First-principles data

Task: estimate the DFT-PBEsol result for α-ThSi2-type lanthanum disilicide.
Answer: density of electronic states g(E) within roughly 0.4 eV on either side of the Fermi level 0.500 states/eV per atom

Task: estimate the rSCAN result for silver tin diselenide (AgSnSe$_2$) (R-3m).
Answer: density of electronic states g(E) within roughly 0.4 eV on either side of the Fermi level 0.246 states/eV per atom

Q: What does DFT-PBE give for Ti$_2$WNbSi$_4$ (Pmm2)?
A: The density of electronic states g(E) within roughly 0.4 eV on either side of the Fermi level is 0.515 states/eV per atom.

Task: estimate the RPBE result for a neutral vacant Ir site in SrIrO$_3$ (Cmcm) (calculated in a cell of 30 atoms).
Answer: density of electronic states g(E) within roughly 0.4 eV on either side of the Fermi level 0.681 states/eV per atom

Task: estimate the DFT-PBE result for petříčekite (copper diselenide).
Answer: density of electronic states g(E) within roughly 0.4 eV on either side of the Fermi level 0.492 states/eV per atom

Q: What does SCAN give for Hf$_4$TlSn$_2$ (Cmmm)?
A: The density of electronic states g(E) within roughly 0.4 eV on either side of the Fermi level is 0.504 states/eV per atom.

Task: estimate the DFT-PBE result for IrPtAl$_2$ (P4/mmm).
Answer: density of electronic states g(E) within roughly 0.4 eV on either side of the Fermi level 0.244 states/eV per atom

Q: What does TPSS give for neutral interstitial C in Ti$_2$SiGe (P-6m2) (calculated in a cell of 36 atoms)?
A: The density of electronic states g(E) within roughly 0.4 eV on either side of the Fermi level is 0.582 states/eV per atom.

Task: estimate the DFT-PBE result for a Fe dopant on a Pt site in Pt$_2$Si$_3$ (P6$_3$/mmc) (1/12 substitution).
Answer: density of electronic states g(E) within roughly 0.4 eV on either side of the Fermi level 0.305 states/eV per atom

Q: What does optB88-vdW give for a neutral vacant Se site (site 5 of 6) in SnPt$_3$S$_2$Se$_6$ (P3m1) (calculated in a cell of 36 atoms)?
A: The density of electronic states g(E) within roughly 0.4 eV on either side of the Fermi level is 0.203 states/eV per atom.

Task: estimate the DFT-PBEsol result for a Ni dopant on a Li site in LiPt$_2$Sn (P6$_3$/mmc) (1/8 substitution).
Answer: density of electronic states g(E) within roughly 0.4 eV on either side of the Fermi level 0.506 states/eV per atom

Q: What does DFT-PBEsol give for a Zr dopant on a Nb site in Cr3Si-type triniobium aluminide (doped with 8.33% zirconium) (remark: doubtful: the average over energy may be far from the value at the Fermi level itself, and can even change the other way)?
A: The density of electronic states g(E) within roughly 0.4 eV on either side of the Fermi level is 1.271 states/eV per atom.

Task: estimate the DFT-r2SCAN result for Ga substituting for Si (site 1 of 5) in W3GeSi5 (Cm) (1 in 15).
Answer: density of electronic states g(E) within roughly 0.4 eV on either side of the Fermi level 0.160 states/eV per atom

Task: estimate the DFT-r2SCAN result for WRuSi (P-62m).
Answer: density of electronic states g(E) within roughly 0.4 eV on either side of the Fermi level 0.807 states/eV per atom

Q: What does AM05 give for BaMg$_2$Zn$_2$Si$_3$ (P-4m2)?
A: The density of electronic states g(E) within roughly 0.4 eV on either side of the Fermi level is 0.174 states/eV per atom.

Q: What does DFT-PBE give for a neutral P-on-B antisite (site 2 of 2) in Ga4B2P5Sb (P3m1) (36-atom cell)?
A: The density of electronic states g(E) within roughly 0.4 eV on either side of the Fermi level is 0.134 states/eV per atom.

Q: What does DFT-PBEsol give for TaGeSi (P3$_2$12)?
A: The density of electronic states g(E) within roughly 0.4 eV on either side of the Fermi level is 0.308 states/eV per atom.

Q: What does DFT-PBEsol give for BaPtSi (P2$_1$3)?
A: The density of electronic states g(E) within roughly 0.4 eV on either side of the Fermi level is 0.268 states/eV per atom.

Task: estimate the DFT (LDA) result for Au$_4$PbSiP$_2$Sb$_2$ (Amm2).
Answer: density of electronic states g(E) within roughly 0.4 eV on either side of the Fermi level 0.372 states/eV per atom

Q: What does DFT-PBE give for Ti$_2$CN (Pmm2) (remark: doubtful)?
A: The density of electronic states g(E) within roughly 0.4 eV on either side of the Fermi level is 0.659 states/eV per atom.

Q: What does PBEsol+SOC give for W (Im-3m)?
A: The density of electronic states g(E) within roughly 0.4 eV on either side of the Fermi level is 0.463 states/eV per atom.

Task: estimate the PBE+D3(BJ) result for P substituting for Se (next to 3 Nb) in NbWS2Se2 (P3m1) (1 in 8).
Answer: density of electronic states g(E) within roughly 0.4 eV on either side of the Fermi level 0.409 states/eV per atom

Task: estimate the DFT-PBEsol result for δ-Al$_3$Ni$_2$.
Answer: density of electronic states g(E) within roughly 0.4 eV on either side of the Fermi level 0.297 states/eV per atom

Q: What does DFT (LDA) give for a Sn dopant on a Sb site (site 1 of 2) in Ga$_3$AsSb$_2$ (P3m1) (+3% biaxial strain in the (0001) plane (cubic {111}), 1 in 8 substituted)?
A: The density of electronic states g(E) within roughly 0.4 eV on either side of the Fermi level is 0.148 states/eV per atom.

Q: What does DFT-PBEsol give for a Br dopant on a Te site in moncheite (platinum ditelluride) (1/18 substitution)?
A: The density of electronic states g(E) within roughly 0.4 eV on either side of the Fermi level is 0.415 states/eV per atom.

Q: What does r²SCAN+D3(BJ) give for a Bi dopant on a Ge site (next to 3 Ge and 1 Sn) in SnGeSi (P3m1) (1/8 substitution)?
A: The density of electronic states g(E) within roughly 0.4 eV on either side of the Fermi level is 0.127 states/eV per atom.

Task: estimate the revPBE result for a neutral vacant Hf site in Hf$_2$Ge (I4/mcm) (calculated in a cell of 24 atoms).
Answer: density of electronic states g(E) within roughly 0.4 eV on either side of the Fermi level 0.641 states/eV per atom

Q: What does PBE+D3(BJ) give for a Sb dopant on a Nb site in TaNbS$_3$Se (P3m1) (1/4 substitution)?
A: The density of electronic states g(E) within roughly 0.4 eV on either side of the Fermi level is 0.530 states/eV per atom.

Task: estimate the WC result for an atomically thin sheet of WTiSe$_4$.
Answer: density of electronic states g(E) within roughly 0.4 eV on either side of the Fermi level 0.549 states/eV per atom

Q: What does r²SCAN+rVV10 give for ZrTiS$_2$Se$_2$ (P-3m1)?
A: The density of electronic states g(E) within roughly 0.4 eV on either side of the Fermi level is 0.137 states/eV per atom.

Q: What does rev-vdW-DF2 give for Pt$_2$Se$_3$Te (P3m1)?
A: The density of electronic states g(E) within roughly 0.4 eV on either side of the Fermi level is 0.587 states/eV per atom.

Task: estimate the DFT-PBEsol result for a Cu dopant on a Li site (site 1 of 2) in TiNb$_3$Li$_4$ (R-3m) (1-in-16 doping, with -1% equibiaxial strain parallel to (111)).
Answer: density of electronic states g(E) within roughly 0.4 eV on either side of the Fermi level 0.671 states/eV per atom